formula  case  functional  lower bound on the imaginary mode frequency at the first-order saddle point [1/cm]
SiO2(101) surface (α-cristobalite) bearing 4.9 OH/nm² as single silanols  reaction O-Sb(OEt)2* + H2O + H2O → O-Sb(OH)(OEt)* + EtOH + H2O (co-reactant's ligand exchange; following O-H* + Sb(OEt)3 → O-Sb(OEt)2* + EtOH; the grafted Sb is bonded to one O of the surface), 1.63 nm² cell  r2SCAN+rVV10  696